DFT results

Q: What does PET-OMat-S (machine-learned potential) give for the (110) surface of orthorhombic ZnRuB₄ (space group Pmm2) (film thickness 4.9 Å)?
A: The surface energy is 0.49 J/m2.

Task: estimate the PET-OMAD-S (machine-learned potential) result for the (11-20) surface of trigonal GaInPAs (space group P3m1) (film thickness 4.1 Å).
Answer: surface energy 0.54 J/m2

Q: What does EAM (force field) give for the (111) surface of face-centered cubic elemental ruthenium (film thickness 10.9 Å)?
A: The surface energy is 2.67 J/m2.

Task: estimate the optB88-vdW result for the (11-20) surface of rhombohedral caesium hexafluoroantimonate (space group R-3) (film thickness 3.8 Å).
Answer: surface energy 0.24 J/m2

Task: estimate the GGA-PBEsol result for the (001) surface of Ni2Cu3 (space group C2/m) (7.9 Å film).
Answer: surface energy 2.71 J/m2

Task: estimate the SCAN result for the (11-20) surface of anti-CdCl2-type Cs2O (space group R-3m) (10.3 Å film) (remark: doubtful: it includes the strain energy of another functional's geometry).
Answer: surface energy 0.25 J/m2

Q: What does optB88-vdW give for the (11-20) surface of trigonal Cd₂SeTe (space group P3m1) (film thickness 4.5 Å) (remark: doubtful: it includes the strain energy of another functional's geometry)?
A: The surface energy is 0.30 J/m2.

Q: What does PBE+D3(BJ) give for the (11-20) surface of rhombohedral Ga₂In₃P₂As₃ (space group R3m) (film thickness 8.4 Å) (remark: doubtful: it includes the strain energy of another functional's geometry)?
A: The surface energy is 0.70 J/m2.